Relaxed structures from a DFT study of these cases:
- a 2-atom Nb cluster on α-cristobalite SiO2(101) with 2.4 OSiMe3 and 2.4 OH per nm²
- a single Nb adatom on α-cristobalite SiO2(101) with 2.4 OSiMe3 and 2.4 OH per nm²
- a 3-atom Nb cluster on α-cristobalite SiO2(101) with 2.4 OSiMe3 and 2.4 OH per nm²
- a 4-atom Nb cluster on α-cristobalite SiO2(101) with 2.4 OSiMe3 and 2.4 OH per nm²
- a 5-atom Nb cluster on α-cristobalite SiO2(101) with 2.4 OSiMe3 and 2.4 OH per nm²
- a 6-atom Nb cluster on α-cristobalite SiO2(101) with 2.4 OSiMe3 and 2.4 OH per nm²

They can include metastable forms and reference structures, such as a clean host or a free molecule. Learned potentials proposed many of the starting structures, and made any amorphous part.

A slab (C12H48Nb5O64Si36, net moment 1 μB), relaxed in r2SCAN+rVV10 with the first 40 atoms held:
165
Lattice="12.8567 0 0 -2.0524 12.6918 0 0 0 30.6" pbc="T T F"
H 7.08 2.814 2
H 3.353 5.987 2
H -0.375 9.16 2
H 8.755 12.333 2
H 1.73 0.184 2.474
H 10.859 3.357 2.474
H 7.132 6.53 2.474
H 3.405 9.703 2.474
O 5.86 1.102 3.332
O 2.133 4.275 3.332
O 11.262 7.448 3.332
O 7.535 10.621 3.332
Si 6.589 2.542 3.355
Si 2.862 5.715 3.355
Si -0.866 8.888 3.355
Si 8.264 12.061 3.355
Si 2.254 0.294 3.843
O 9.266 0.518 3.774
Si 11.383 3.467 3.843
O 5.539 3.691 3.774
Si 7.656 6.64 3.843
O 1.812 6.864 3.774
Si 3.929 9.813 3.843
O 10.942 10.037 3.774
O 0 2.816 3.898
O 9.129 5.989 3.898
O 5.402 9.162 3.898
O 1.675 12.335 3.898
Si 5.232 0.017 4.345
O 2.383 1.84 4.29
Si 1.505 3.19 4.345
O 11.512 5.013 4.29
Si 10.634 6.363 4.345
O 7.785 8.186 4.29
Si 6.907 9.536 4.345
O 4.058 11.358 4.29
O 7.806 2.577 4.414
O 4.078 5.75 4.414
O 0.351 8.923 4.414
O 9.48 12.096 4.414
Si 9.104 1.722 4.837
Si 5.376 4.892 4.846
Si 1.649 8.07 4.837
O 10.41 2.672 4.865
O 6.681 5.845 4.865
O 2.957 9.017 4.864
Si 10.778 11.236 4.854
O -0.774 12.19 4.864
O 5.28 0.624 5.841
O 1.511 3.804 5.849
O 10.676 6.999 5.827
O 6.943 10.15 5.845
O 8.886 1.126 6.314
O 5.176 4.299 6.333
O 1.433 7.482 6.318
O 10.587 10.645 6.345
O 9.599 5.072 7.225
O 2.106 11.41 7.248
Si 4.831 0.186 7.329
O 0.48 1.89 7.303
Si 10.245 6.553 7.315
O 5.871 8.23 7.257
Si 6.505 9.713 7.337
Si 1.111 3.376 7.357
O 11.087 0.578 7.678
O 7.367 3.761 7.726
O 3.636 6.93 7.677
Si 9.591 1.166 7.762
Si 5.861 4.33 7.796
Si 2.139 7.521 7.765
O -0.119 10.096 7.801
Si -1.625 10.676 7.83
O 3.733 1.233 7.877
O 9.136 7.576 7.886
O 5.395 10.732 7.923
O 0.008 4.375 7.993
O 6.097 0.228 8.329
Si 12.548 0.887 8.303
O 9.677 2.677 8.341
O 2.408 3.443 8.316
Si 8.862 4.068 8.261
O 11.526 6.6 8.288
Si 5.106 7.229 8.273
O 7.76 9.758 8.347
Si 1.385 10.415 8.309
O 5.923 5.84 8.383
O 2.214 9.026 8.36
O -1.551 12.187 8.409
O 8.709 0.253 8.746
O 1.278 6.587 8.745
Si 3.633 2.527 8.837
O 4.992 3.402 8.786
O 10.333 9.76 8.808
Si 5.309 12.058 8.847
Si -0.091 5.739 8.864
Si 8.996 8.857 8.866
O 12.463 1.493 9.803
O 8.88 4.678 9.762
O 5.057 7.832 9.779
O 1.437 11.031 9.806
H 12.069 2.362 9.925
H 8.442 5.521 9.914
H 4.638 8.687 9.917
H 0.888 11.792 10.018
O 3.379 2.03 10.344
H 0.074 8.501 10.286
O -0.303 5.431 10.428
O 8.732 8.325 10.354
O 5.149 11.655 10.397
H 7.595 2.113 10.715
H 11.252 8.27 10.771
H 5.917 1.65 10.998
C -0.573 8.199 11.113
H 9.885 0.267 11.329
H 4.003 4.935 11.31
H 2.344 6.731 11.338
C 6.922 1.621 11.423
H 0.938 3.709 11.398
H 6.434 9.868 11.431
H 7.01 6.018 11.618
Si -0.094 6.502 11.704
Si 5.433 12.572 11.761
Si 3.149 2.677 11.852
H 5.298 3.871 11.853
Si 8.173 8.159 11.898
H -0.42 8.942 11.908
H 0.798 2.066 12.037
C 4.26 4.157 12.032
C 1.351 3.005 12.122
H 8.689 5.695 12.089
C 7.842 6.363 12.241
C 1.697 6.579 12.206
H 5.736 8.422 12.157
C 6.594 9.094 12.182
C 7.245 12.61 12.183
H 6.93 2.217 12.339
H 7.648 11.648 12.498
H 3.061 0.434 12.739
H 2.034 5.692 12.741
H 9.708 9.891 12.698
H 10.668 5.813 12.84
H 3.391 11.633 12.794
H 1.859 7.442 12.868
H 9.466 0.624 13.002
H 4.193 4.598 13.03
H 10.397 8.26 13.039
C 9.487 8.863 13.04
H 4.682 1.123 13.122
C 3.616 1.335 13.078
H 1.18 3.4 13.127
C 11.726 5.854 13.102
C 4.43 11.776 13.126
H 6.627 9.57 13.164
H 7.518 6.257 13.28
H 12.038 4.842 13.37
H 4.843 10.796 13.378
H -1.025 6.484 13.991
H 4.453 12.41 14.021
H 3.266 1.689 14.063
H 9.084 8.914 14.059
Nb -1.426 10.381 14.423
Nb 0.899 9.454 14.733
Nb -1.806 12.515 14.738
Nb 0.612 12.187 14.758
Nb 2.549 10.822 15.16

A slab (C12H48Nb5O64Si36, net moment 1 μB), relaxed in r2SCAN+rVV10 with the first 40 atoms held:
165
Lattice="12.8567 0 0 -2.0524 12.6918 0 0 0 30.6" pbc="T T F"
H 7.08 2.814 2
H 3.353 5.987 2
H -0.375 9.16 2
H 8.755 12.333 2
H 1.73 0.184 2.474
H 10.859 3.357 2.474
H 7.132 6.53 2.474
H 3.405 9.703 2.474
O 5.86 1.102 3.332
O 2.133 4.275 3.332
O 11.262 7.448 3.332
O 7.535 10.621 3.332
Si 6.589 2.542 3.355
Si 2.862 5.715 3.355
Si -0.866 8.888 3.355
Si 8.264 12.061 3.355
Si 2.254 0.294 3.843
O 9.266 0.518 3.774
Si 11.383 3.467 3.843
O 5.539 3.691 3.774
Si 7.656 6.64 3.843
O 1.812 6.864 3.774
Si 3.929 9.813 3.843
O 10.942 10.037 3.774
O 0 2.816 3.898
O 9.129 5.989 3.898
O 5.402 9.162 3.898
O 1.675 12.335 3.898
Si 5.232 0.017 4.345
O 2.383 1.84 4.29
Si 1.505 3.19 4.345
O 11.512 5.013 4.29
Si 10.634 6.363 4.345
O 7.785 8.186 4.29
Si 6.907 9.536 4.345
O 4.058 11.358 4.29
O 7.806 2.577 4.414
O 4.078 5.75 4.414
O 0.351 8.923 4.414
O 9.48 12.096 4.414
Si 9.104 1.722 4.837
Si 5.377 4.892 4.847
Si 1.649 8.07 4.837
O 10.41 2.672 4.867
O 6.682 5.844 4.865
O 2.958 9.016 4.865
Si 10.778 11.235 4.855
O -0.774 12.19 4.865
O 5.274 0.635 5.836
O 10.68 6.998 5.828
O 6.943 10.149 5.847
O 1.513 3.795 5.855
O 8.889 1.123 6.314
O 5.179 4.297 6.333
O 1.426 7.484 6.319
O 10.584 10.643 6.346
O 9.612 5.067 7.224
O 5.872 8.22 7.247
O 2.085 11.411 7.223
Si 4.812 0.186 7.315
O 0.462 1.893 7.312
Si 10.245 6.554 7.316
Si 6.5 9.707 7.337
Si 1.107 3.374 7.365
O 11.079 0.57 7.707
O 7.372 3.772 7.734
O 3.631 6.933 7.663
Si 9.582 1.159 7.767
Si 5.861 4.328 7.798
Si 2.139 7.532 7.763
O -0.127 10.083 7.804
Si -1.631 10.671 7.834
O 3.711 1.225 7.87
O 9.131 7.576 7.879
O 5.38 10.719 7.917
O 0.016 4.393 7.994
O 6.079 0.224 8.311
Si 12.546 0.883 8.318
O 9.669 2.668 8.349
O 2.4 3.432 8.333
Si 8.87 4.071 8.267
O 11.524 6.61 8.294
Si 5.099 7.228 8.268
Si 1.377 10.421 8.298
O 5.906 5.835 8.394
O 2.216 9.038 8.354
O 7.747 9.75 8.358
O -1.545 12.186 8.403
O 8.691 0.239 8.738
Si 3.632 2.515 8.839
O 4.995 3.381 8.772
O 1.279 6.609 8.755
O 10.319 9.761 8.811
Si 5.285 12.05 8.835
Si -0.087 5.754 8.865
Si 8.986 8.848 8.876
O 12.482 1.484 9.822
O 8.911 4.68 9.766
O 5.038 7.846 9.766
O 1.436 11.05 9.79
H 8.481 5.524 9.937
H 4.665 8.725 9.888
H 11.935 2.256 9.99
H 0.983 11.88 9.968
O 3.408 2.004 10.348
O -0.291 5.458 10.435
O 8.728 8.3 10.356
H 0.061 8.568 10.359
O 5.1 11.659 10.384
H 7.801 2.104 10.652
H 11.231 8.292 10.799
H 6.097 1.762 10.961
H 3.926 4.994 11.102
H 7.879 12.268 11.068
C -0.601 8.232 11.162
C 7.105 1.665 11.371
H 0.954 3.636 11.365
H 6.447 9.862 11.406
H 6.938 5.984 11.49
H 2.328 6.845 11.461
H 5.303 4.03 11.637
Si -0.109 6.529 11.709
Si 5.481 12.58 11.725
Si 3.254 2.711 11.843
C 4.26 4.274 11.853
Si 8.138 8.103 11.896
H -0.491 8.95 11.98
C 7.339 12.467 11.997
H 0.908 2.034 12.107
C 1.429 3.015 12.127
H 8.566 5.611 12.094
H 5.698 8.431 12.104
C 7.73 6.307 12.173
C 6.574 9.078 12.151
H 7.167 2.266 12.283
C 1.654 6.606 12.287
H 9.747 0.758 12.364
H 7.602 11.65 12.686
H 4.226 4.769 12.827
H 2 5.687 12.758
H 10.601 5.916 12.862
H 9.648 9.775 12.879
H 3.459 11.841 12.919
H 3.346 0.551 13.039
H 1.745 7.406 13.027
H 1.306 3.566 13.082
H 11.877 4.721 13.06
C 11.668 5.814 13.055
H 10.349 8.168 13.08
C 9.414 8.724 13.095
H 6.597 9.543 13.139
H 4.901 1.395 13.153
C 3.82 1.53 13.153
H 7.325 6.208 13.185
C 4.525 11.88 13.15
H 4.849 10.865 13.379
H -0.958 6.279 14.023
H 3.539 1.91 14.142
H 9.017 8.69 14.113
H 4.655 12.487 14.05
Nb -1.93 12.217 14.16
Nb 10.928 0.241 14.281
Nb 0.088 2.039 14.279
Nb 11.979 4.007 15.188
Nb 10.416 2.486 15.268

A slab (C12H48Nb5O64Si36, net moment 1 μB), relaxed in r2SCAN+rVV10 with the first 40 atoms held:
165
Lattice="12.8567 0 0 -2.0524 12.6918 0 0 0 30.6" pbc="T T F"
H 7.08 2.814 2
H 3.353 5.987 2
H -0.375 9.16 2
H 8.755 12.333 2
H 1.73 0.184 2.474
H 10.859 3.357 2.474
H 7.132 6.53 2.474
H 3.405 9.703 2.474
O 5.86 1.102 3.332
O 2.133 4.275 3.332
O 11.262 7.448 3.332
O 7.535 10.621 3.332
Si 6.589 2.542 3.355
Si 2.862 5.715 3.355
Si -0.866 8.888 3.355
Si 8.264 12.061 3.355
Si 2.254 0.294 3.843
O 9.266 0.518 3.774
Si 11.383 3.467 3.843
O 5.539 3.691 3.774
Si 7.656 6.64 3.843
O 1.812 6.864 3.774
Si 3.929 9.813 3.843
O 10.942 10.037 3.774
O 0 2.816 3.898
O 9.129 5.989 3.898
O 5.402 9.162 3.898
O 1.675 12.335 3.898
Si 5.232 0.017 4.345
O 2.383 1.84 4.29
Si 1.505 3.19 4.345
O 11.512 5.013 4.29
Si 10.634 6.363 4.345
O 7.785 8.186 4.29
Si 6.907 9.536 4.345
O 4.058 11.358 4.29
O 7.806 2.577 4.414
O 4.078 5.75 4.414
O 0.351 8.923 4.414
O 9.48 12.096 4.414
Si 9.105 1.723 4.837
Si 5.377 4.894 4.838
Si 1.647 8.069 4.834
O 10.411 2.672 4.864
O 6.682 5.845 4.863
O 2.956 9.014 4.864
Si 10.779 11.232 4.852
O -0.778 12.195 4.865
O 10.66 6.999 5.832
O 6.959 10.172 5.835
O 5.246 0.612 5.853
O 1.518 3.789 5.861
O 8.915 1.126 6.319
O 5.186 4.285 6.315
O 1.412 7.469 6.307
O 10.617 10.602 6.331
O 5.958 8.165 7.148
O 9.787 4.977 7.238
Si 10.345 6.492 7.331
Si 6.568 9.651 7.312
O 2.194 11.361 7.301
Si 4.893 0.146 7.365
O 0.632 1.846 7.368
Si 1.234 3.347 7.392
O 3.691 6.903 7.493
O 11.174 0.642 7.631
O 7.468 3.816 7.585
Si 5.944 4.314 7.738
Si 2.202 7.485 7.71
Si 9.642 1.131 7.755
O -0.055 10.042 7.781
Si -1.572 10.59 7.807
O 3.827 1.156 8.033
O 9.21 7.416 8.02
O 5.453 10.614 7.976
O 0.125 4.291 8.107
Si 8.926 4.041 8.242
O 11.687 6.569 8.217
Si 5.136 7.196 8.152
O 6.24 0.188 8.258
Si 12.635 0.829 8.275
O 2.577 3.427 8.278
O 5.949 5.817 8.347
O 2.28 8.975 8.331
O 7.848 9.657 8.283
Si 1.437 10.367 8.339
O 9.658 2.612 8.407
O -1.533 12.104 8.378
O 8.848 0.107 8.7
O 5.173 3.318 8.729
O 1.42 6.516 8.723
O 10.408 9.639 8.766
Si 5.404 11.988 8.832
Si 3.775 2.521 8.893
Si 0.029 5.713 8.88
Si 9.05 8.776 8.897
O 4.99 7.862 9.62
O 8.865 4.68 9.729
H 4.582 8.732 9.678
O 12.571 1.337 9.845
H 8.522 5.574 9.817
O 1.467 10.995 9.819
H -0.344 8.398 9.914
H 12.197 2.205 10.044
H 0.645 11.209 10.343
O 8.744 8.366 10.415
O 5.203 11.643 10.387
H 6.495 1.992 10.534
O 3.561 2.237 10.459
O -0.221 5.528 10.458
H 3.993 5.344 10.6
H 8.242 1.875 10.775
C -0.546 8.305 10.983
H 5.45 4.499 11.125
H 11.23 8.478 11.071
C 7.271 1.692 11.243
H 2.403 7.196 11.213
H 1.119 3.951 11.39
C 4.433 4.77 11.419
H 0.076 9.099 11.46
H 6.213 9.747 11.513
H 7.212 5.838 11.644
Si 0.027 6.661 11.671
Nb -1.513 12.592 11.674
H 2.681 12.636 11.711
Si 5.09 12.595 11.746
Si 3.471 3.221 11.807
H 5.612 8.107 11.776
Si 8.07 8.135 11.915
H 7.212 2.356 12.109
H 8.919 5.772 12.092
C 1.813 6.938 12.095
C 6.36 8.833 12.089
C 1.681 3.482 12.197
H 4.497 5.433 12.285
C 7.986 6.309 12.256
H 3.267 11.062 12.347
H 1.243 2.491 12.401
C 3.391 12.149 12.403
H 7.419 12.189 12.47
H 2.292 6.101 12.596
Nb -1.365 10.301 12.599
H 1.836 7.798 12.775
H 10.843 6.03 12.921
H 9.22 10.074 12.942
Nb 0.74 11.987 12.943
C 6.44 12.212 12.96
H 1.554 4.078 13.104
C -0.947 6.093 13.141
H 6.191 9.063 13.144
H 5.248 2.076 13.174
C 9.152 8.987 13.172
C 4.223 2.416 13.305
H 7.694 6.159 13.3
H 10.144 8.519 13.302
H 3.244 12.486 13.434
H -0.618 5.103 13.464
H 6.297 11.267 13.482
H 8.528 0.314 13.712
H 3.599 1.586 13.685
H -0.811 6.791 13.972
H 4.224 3.162 14.108
H 8.693 8.93 14.162
Nb -1.456 12.66 14.157
Nb -0.294 10.597 14.791

A slab (C12H48Nb5O64Si36, net moment 1 μB), relaxed in r2SCAN+rVV10 with the first 40 atoms held:
165
Lattice="12.8567 0 0 -2.0524 12.6918 0 0 0 30.6" pbc="T T F"
H 7.08 2.814 2
H 3.353 5.987 2
H -0.375 9.16 2
H 8.755 12.333 2
H 1.73 0.184 2.474
H 10.859 3.357 2.474
H 7.132 6.53 2.474
H 3.405 9.703 2.474
O 5.86 1.102 3.332
O 2.133 4.275 3.332
O 11.262 7.448 3.332
O 7.535 10.621 3.332
Si 6.589 2.542 3.355
Si 2.862 5.715 3.355
Si -0.866 8.888 3.355
Si 8.264 12.061 3.355
Si 2.254 0.294 3.843
O 9.266 0.518 3.774
Si 11.383 3.467 3.843
O 5.539 3.691 3.774
Si 7.656 6.64 3.843
O 1.812 6.864 3.774
Si 3.929 9.813 3.843
O 10.942 10.037 3.774
O 0 2.816 3.898
O 9.129 5.989 3.898
O 5.402 9.162 3.898
O 1.675 12.335 3.898
Si 5.232 0.017 4.345
O 2.383 1.84 4.29
Si 1.505 3.19 4.345
O 11.512 5.013 4.29
Si 10.634 6.363 4.345
O 7.785 8.186 4.29
Si 6.907 9.536 4.345
O 4.058 11.358 4.29
O 7.806 2.577 4.414
O 4.078 5.75 4.414
O 0.351 8.923 4.414
O 9.48 12.096 4.414
Si 9.106 1.724 4.837
Si 5.377 4.894 4.843
Si 1.649 8.068 4.84
O 10.413 2.672 4.865
O 6.682 5.846 4.865
O 2.955 9.018 4.866
Si 10.778 11.232 4.851
O -0.777 12.193 4.868
O 5.236 0.629 5.844
O 10.695 7 5.828
O 6.93 10.168 5.839
O 1.518 3.788 5.851
O 8.908 1.139 6.323
O 5.182 4.3 6.327
O 1.439 7.474 6.322
O 10.59 10.603 6.326
O 9.661 5.045 7.211
O 5.835 8.252 7.222
Si 10.263 6.543 7.313
Si 6.491 9.724 7.33
O 2.089 11.453 7.32
Si 4.826 0.228 7.357
O 0.537 1.908 7.408
Si 1.152 3.403 7.377
O 11.12 0.629 7.698
O 7.405 3.789 7.681
O 3.634 6.902 7.685
Si 9.606 1.18 7.774
Si 5.9 4.355 7.773
Si 2.147 7.519 7.77
O -0.103 10.045 7.784
Si -1.616 10.613 7.808
O 9.116 7.535 7.866
O 5.393 10.735 7.949
O 3.754 1.274 7.959
O 0.034 4.41 7.965
O 6.138 0.269 8.29
Si 12.59 0.848 8.315
O 2.461 3.515 8.309
Si 8.885 4.085 8.26
O 5.965 5.871 8.343
O 11.527 6.611 8.311
Si 5.11 7.237 8.255
O 2.251 9.032 8.343
O 7.76 9.74 8.323
Si 1.384 10.398 8.323
O -1.54 12.138 8.345
O 9.672 2.679 8.384
O 8.748 0.227 8.735
O 5.054 3.435 8.778
O 1.269 6.627 8.776
Si 8.98 8.821 8.847
O 10.339 9.694 8.774
Si 3.674 2.603 8.879
Si -0.083 5.746 8.872
Si 5.318 12.08 8.852
O 8.879 4.734 9.745
O 5.072 7.841 9.759
O 1.364 10.977 9.85
O 12.532 1.306 9.9
H 8.483 5.604 9.863
H 4.68 8.708 9.9
H 12.125 2.151 10.127
H 0.753 11.774 10.05
O 8.695 8.274 10.324
H 7.534 2.118 10.437
O 3.426 2.236 10.418
O -0.281 5.364 10.422
O 5.12 11.729 10.405
H -0.067 8.489 10.469
H 11.094 8.101 10.764
H 3.906 5.271 10.928
H 5.888 1.78 10.967
H 9.834 0.528 11.228
C -0.768 8.068 11.199
C 6.934 1.744 11.271
H 6.424 9.941 11.255
H 5.34 4.36 11.409
H 2.221 6.939 11.421
H 0.995 3.77 11.559
H 6.882 6.079 11.556
Si 7.474 0.019 11.734
C 4.315 4.609 11.696
Si -0.166 6.394 11.74
Nb -1.512 12.408 11.691
Si 3.344 3.031 11.87
Si 8.083 8.194 11.864
Nb 0.199 10.694 11.97
C 9.305 0.089 12.078
H 7.081 2.441 12.101
H 8.524 5.735 12.134
H 5.66 8.595 12.1
H -0.793 8.672 12.139
C 6.552 9.223 12.065
C 7.679 6.418 12.225
C 1.563 3.258 12.337
C 1.588 6.689 12.276
H 7.713 11.811 12.278
H 9.86 9.703 12.399
H 1.105 2.262 12.495
H 4.352 5.172 12.631
H 4.329 0.931 12.834
H 10.603 5.575 12.77
H 2.05 5.865 12.815
H 9.499 0.725 12.946
H 1.579 7.563 12.939
H 3.424 11.775 12.872
C 9.402 8.877 13.002
H 6.605 9.785 12.998
C 11.643 5.667 13.086
C 4.463 11.99 13.149
C 4.156 1.964 13.19
H 7.293 6.336 13.245
H 1.458 3.811 13.272
H 10.166 8.154 13.281
H 11.993 4.672 13.366
Nb 2.314 0.015 13.505
H 5.147 2.333 13.464
H 4.897 11.047 13.484
Nb 10.903 11.054 13.819
H 8.927 9.254 13.916
H 11.677 6.299 13.978
H 4.444 12.665 14.008
H 3.583 1.962 14.134
Nb 0.132 10.388 14.613

A slab (C12H48Nb5O64Si36, net moment 1 μB), relaxed in r2SCAN+rVV10 with the first 40 atoms held:
165
Lattice="12.8567 0 0 -2.0524 12.6918 0 0 0 30.6" pbc="T T F"
H 7.08 2.814 2
H 3.353 5.987 2
H -0.375 9.16 2
H 8.755 12.333 2
H 1.73 0.184 2.474
H 10.859 3.357 2.474
H 7.132 6.53 2.474
H 3.405 9.703 2.474
O 5.86 1.102 3.332
O 2.133 4.275 3.332
O 11.262 7.448 3.332
O 7.535 10.621 3.332
Si 6.589 2.542 3.355
Si 2.862 5.715 3.355
Si -0.866 8.888 3.355
Si 8.264 12.061 3.355
Si 2.254 0.294 3.843
O 9.266 0.518 3.774
Si 11.383 3.467 3.843
O 5.539 3.691 3.774
Si 7.656 6.64 3.843
O 1.812 6.864 3.774
Si 3.929 9.813 3.843
O 10.942 10.037 3.774
O 0 2.816 3.898
O 9.129 5.989 3.898
O 5.402 9.162 3.898
O 1.675 12.335 3.898
Si 5.232 0.017 4.345
O 2.383 1.84 4.29
Si 1.505 3.19 4.345
O 11.512 5.013 4.29
Si 10.634 6.363 4.345
O 7.785 8.186 4.29
Si 6.907 9.536 4.345
O 4.058 11.358 4.29
O 7.806 2.577 4.414
O 4.078 5.75 4.414
O 0.351 8.923 4.414
O 9.48 12.096 4.414
Si 9.105 1.722 4.837
Si 5.377 4.893 4.847
Si 1.649 8.07 4.838
O 10.41 2.672 4.867
O 6.682 5.845 4.866
O 2.957 9.017 4.865
Si 10.778 11.235 4.854
O -0.774 12.19 4.865
O 5.26 0.645 5.831
O 10.671 6.996 5.83
O 6.953 10.149 5.845
O 1.516 3.795 5.854
O 8.893 1.119 6.314
O 5.182 4.301 6.335
O 1.433 7.486 6.322
O 10.582 10.642 6.344
O 9.595 5.083 7.243
O 5.861 8.232 7.247
O 2.066 11.434 7.23
Si 4.797 0.207 7.312
O 0.444 1.915 7.324
Si 10.232 6.569 7.322
Si 6.495 9.716 7.331
Si 1.099 3.39 7.365
O 11.077 0.568 7.723
O 3.626 6.939 7.691
Si 9.581 1.162 7.77
O 7.366 3.773 7.751
Si 5.857 4.337 7.802
Si 2.136 7.547 7.771
O -0.132 10.08 7.806
Si -1.632 10.679 7.83
O 3.702 1.248 7.876
O 9.123 7.6 7.882
O 5.371 10.74 7.882
O 0.012 4.425 7.971
O 6.074 0.248 8.295
Si 12.545 0.889 8.327
O 9.672 2.674 8.341
O 2.386 3.45 8.342
Si 8.866 4.074 8.28
O 11.512 6.63 8.301
Si 5.101 7.24 8.277
O 2.22 9.058 8.349
Si 1.368 10.433 8.3
O 5.912 5.848 8.389
O 7.731 9.765 8.367
O -1.534 12.197 8.387
O 8.682 0.247 8.742
Si 3.62 2.536 8.849
O 4.981 3.405 8.779
O 1.263 6.64 8.767
O 10.309 9.786 8.814
Si 5.272 12.061 8.811
Si -0.096 5.772 8.86
Si 8.978 8.869 8.881
O 12.495 1.463 9.841
O 8.913 4.665 9.786
O 5.062 7.856 9.778
O 1.418 11.058 9.796
H 4.686 8.732 9.908
H 11.966 2.241 10.04
H 8.434 5.473 9.989
H 0.981 11.9 9.96
O 3.398 2.028 10.36
O -0.298 5.449 10.425
O 8.732 8.337 10.369
H -0.033 8.569 10.426
O 5.062 11.643 10.35
H 7.651 2.075 10.547
H 11.142 8.24 10.848
H 5.956 1.728 10.906
H 3.905 5.027 11.092
H 7.774 12.068 11.148
C -0.692 8.197 11.216
C 6.973 1.653 11.294
H 6.828 6.061 11.323
H 6.451 9.905 11.318
H 0.946 3.634 11.442
H 2.262 6.926 11.5
H 5.301 4.083 11.611
Si -0.155 6.495 11.719
Si 5.376 12.585 11.691
C 4.259 4.314 11.84
Si 3.266 2.74 11.858
Si 8.085 8.117 11.884
H 9.684 0.879 12.026
C 7.242 12.531 11.983
H 8.378 5.609 12.083
C 7.566 6.34 12.082
H -0.606 8.894 12.054
C 6.584 9.19 12.129
H 0.941 2.039 12.209
H 7.054 2.281 12.188
C 1.452 3.022 12.191
H 5.677 8.586 12.187
C 1.601 6.614 12.312
H 10.588 5.641 12.742
H 1.989 5.684 12.725
H 4.236 4.814 12.812
H 3.358 11.805 12.847
H 7.522 11.926 12.864
C 11.639 5.685 13.03
H 7.062 6.246 13.049
H 9.661 9.639 13.027
H 3.419 0.59 13.065
H 12.047 4.655 13.076
H 1.662 7.376 13.095
H 10.248 7.978 13.137
H 6.681 9.744 13.065
C 4.419 11.859 13.098
H 4.96 1.463 13.158
C 3.878 1.577 13.165
H 1.341 3.55 13.154
C 9.352 8.595 13.155
H 4.76 10.848 13.321
H 11.742 6.175 14.004
H 4.528 12.462 14.003
Nb 10.363 0.976 14.162
H 3.599 1.957 14.153
H 8.907 8.514 14.151
Nb 10.462 12.514 14.332
Nb 0.04 1.977 14.427
Nb 8.939 2.799 14.751
Nb 10.996 3.575 14.803
